Task: estimate the r2SCAN result for the (100) surface of Sr₂O₅I (space group #5) (t_film = 9.1 Å).
Answer: γ_surf 0.97 J/m2

Q: What does r2SCAN give for neutral antisite vanadium on the Ni sublattice in VNi₂Al (space group #123) (32 atoms per supercell, pure elements as reference)?
A: The defect formation energy is 0.85 eV.

Task: estimate the EAM (force field) result for the (112̄0) surface of ZrAgAl (space group #194) (t_film = 4.5 Å).
Answer: γ_surf 1.07 J/m2

Q: What does LAK give for the neutral N interstitial in Hf₂TaNbC₄ (space group #139) (32-site supercell)?
A: The mean density of states in a window of roughly ±0.4 eV centred on EF is 0.251 states/eV per atom.